m-phase HfO₂ (P21/c) containing yttrium at 12.5% and molybdenum at 6.25% of all cations, relaxed lattice parameters and positions (zero stress), one Hf₂₆Y₄Mo₂O₆₄ SQS, no configurational averaging
functional: r2SCAN+rVV10
Born effective charge Z* of Y (average): 3.98 e
Born effective charge Z* of Hf (average): 5.19 e
Born effective charge Z* of Mo (average): 6.30 e
Born effective charge Z* of O (average): -2.56 e

Y,H-codoped polar orthorhombic HfO₂ (Pca2₁) with Y on 3.12% of cation sites and H on 1.56% of anion sites, relaxed lattice parameters and positions (zero stress), one Hf₃₁YO₆₃H SQS, no configurational averaging
functional: r2SCAN+rVV10
Born effective charge Z* of Y (average): 3.90 e
Born effective charge Z* of Hf (average): 5.19 e
Born effective charge Z* of O (average): -2.60 e
Born effective charge Z* of H (average): -0.94 e

Y-doped, O-deficient tetragonal HfO₂ (P42/nmc) with Y on 12.5% of cation sites and compensating vacancies on 3.12% of O sites, on a (111) polar-phase template at -2% epitaxial strain, in its own energetically favored orientation, one Hf₂₈Y₄O₆₂ quasirandom configuration
functional: r2SCAN+rVV10
remark: the tetragonal cell is distorted, and is tetragonal only on average
Born effective charge Z* of Y (average): 3.95 e
Born effective charge Z* of Hf (average): 5.20 e
Born effective charge Z* of O (average): -2.60 e